Calculated properties

According to r²SCAN, V2GeSn in Pmm2, No. 25 has a density of states within about 0.2 eV of the Fermi level of 0.767 states/eV per atom.

According to LDA, BaSrPd2P2 in P-3m1, No. 164 has a density of states within about 0.2 eV of the Fermi level of 0.637 states/eV per atom.

At the PBEsol level, Pb2CuAuO4 in P4/mmm, No. 123 (using the Ba2CuAuO4 cell parameters) shows a density of states within about 0.2 eV of the Fermi level of 0.513 states/eV per atom.

According to LDA, Nb4SiGeC2 in P-6m2, No. 187 has a density of states within about 0.2 eV of the Fermi level of 0.371 states/eV per atom.

According to r²SCAN, MgTiRuIr in F-43m, No. 216 has a density of states within about 0.2 eV of the Fermi level of 0.650 states/eV per atom, a mean Fermi velocity of 4.732 10⁵ m/s, a shear modulus (Hill average) of 92.16 GPa, a Young's modulus (Hill average) of 239.6 GPa, an elastic constant C11 of 323.6 GPa and an elastic constant C12 of 137.7 GPa.

At the HSE06 level, MgRuGa in Pmmm, No. 47 shows a density of states within about 0.2 eV of the Fermi level of 0.321 states/eV per atom, a mean Fermi velocity of 7.070 10⁵ m/s, a shear modulus (Hill average) of 56.43 GPa, a Young's modulus (Hill average) of 144.5 GPa, a Poisson's ratio (Hill average) of 0.281 and a longitudinal speed of sound in a polycrystal of 5.543 km/s.

At the r2SCAN+SOC level, Hf2PdH2 in I4/mmm, No. 139 shows a density of states within about 0.2 eV of the Fermi level of 0.654 states/eV per atom.

At the r2SCAN+SOC level, IrPt3Rh4 in R-3m, No. 166 (at 3 GPa) shows a density of states within about 0.2 eV of the Fermi level of 1.410 states/eV per atom.